Calculated properties

Formula	Case	Functional	Remark	Result
CuCl surface with (110) orientation	ligand transfer Cl* + Al(CH3)3 → CH3* + AlCl(CH3)2, which hands CH3 to a top Cu atom (originally bonded to 3 Cl), 1.60 nm² surface cell	HSE06-D3(BJ)//r²SCAN+rVV10	r2SCAN+rVV10 missed its lab check on barriers; a more strongly bound state lies off this path; no saddle was found; the product has a lower form; the whole slab distorted, so it may not be the real surface	overall barrier (largest rise from any state to a later one, desorption included) 1.93 eV
hydroxylated monoclinic HfO₂(001) surface bearing 7.6 bridging OH per nm²	reaction O-Zr(C5H5)(NMe2)2* + H2O → O-Zr(C5H5)(NMe2)(OH)* + HNMe2 (co-reactant's ligand exchange; following O-H* + ZrCp(NMe2)3 → O-Zr(C5H5)(NMe2)2* + HNMe2; the grafted Zr is bonded to two O and one OH of the surface), 1.06 nm² supercell	r²SCAN+rVV10	this method missed its lab check on barriers; a higher saddle may lie on the way; the barrier may be largely the molecule's release from another site; the path ends above the lowest product, and the step's own rise may be far lower	overall barrier (largest rise from any state to a later one, desorption included) 0.86 eV
B migration (outward) at NiSi₂(111) (Si termination)	B coverage 2.0 nm⁻², lowest-energy subsurface site (depth ≤ 2.58 Å) → lowest-energy adsorption site	r²SCAN+rVV10 on rescaled rev-vdW-DF2 geometries	not checked against measurements; a host atom moved far off its site; metastable, as a structure with a displaced host atom lies lower; a lower route may have been missed; a lower minimum on the inner side makes the barrier from there higher; the saddle leads to a state with a displaced host atom	overall barrier (without zero-point energy) 0.44 eV
ZnF₂ surface with (110) orientation	ligand transfer F* + SiCl(CH3)3 → Cl* + SiF(CH3)3, which hands Cl to a top Zn atom (originally bonded to 5 F), 1.65 nm² surface cell	HSE06-D3(BJ)//r²SCAN+rVV10	r2SCAN+rVV10 missed its lab check on barriers; a more strongly bound state lies off this path	overall barrier (largest rise from any state to a later one, desorption included) 0.92 eV
NH-terminated TiN(111) with NH at every N site of the next layer	reaction N-H* + SiH2(NEt2)2 → N-SiH2(NEt2)* + HNEt2 (first ligand exchange), 0.93 nm² surface cell	rev-vdW-DF2//r²SCAN+rVV10	r2SCAN+rVV10 missed its lab check on barriers; a higher saddle may lie on the way; the path ends above the lowest product, and the step's own rise may be far lower	overall barrier (largest rise from any state to a later one, desorption included) 1.19 eV
β-ZrF₄ (100) facet	ligand transfer F* + HBr → Br* + HF, which hands Br to a top Zr atom (originally bonded to 6 F), 1.54 nm² surface cell	HSE06-D3(BJ)//r²SCAN+rVV10	r2SCAN+rVV10 missed its lab check on barriers; a barrierless path may exist; a more strongly bound state lies off this path	overall barrier (largest rise from any state to a later one, desorption included) 0.70 eV
α-cristobalite SiO2(101) with 4.9 single silanols per nm²	reaction O-Zr(NEtMe)3* + NH3 → O-Zr(NH2)(NEtMe)2* + HNEtMe (co-reactant's ligand exchange; following O-H* + Zr(NEtMe)4 → O-Zr(NEtMe)3* + HNEtMe; the grafted Zr is bonded to one O and one OH of the surface), 1.63 nm² cell	ωB97M-V//r²SCAN+rVV10	r2SCAN+rVV10 missed its lab check on barriers; a lower path may exist; the path ends above the lowest product, and the step's own rise may be far lower	overall barrier (largest rise from any state to a later one, desorption included) 1.30 eV
N out-diffusion at the Mo(111) surface	adsorbed nitrogen at 9.7 atoms per nm² (5 per cell), only the most loosely bound atom below the surface, moving from its most favorable site between 2.15 and 4.3 Å deep to the most favorable one at most 2.15 Å deep	rev-vdW-DF2	not checked against measurements; the layer reconstructs the surface, and other reconstructions may be lower; a whole plane shifted sideways, so it may depend on the slab's size; the saddle leads to a state with another adatom moved	overall barrier (without zero-point energy) 0.97 eV; zero-point correction to the barrier -0.03 eV; rate prefactor (300 °C) 7.6e+12 s⁻¹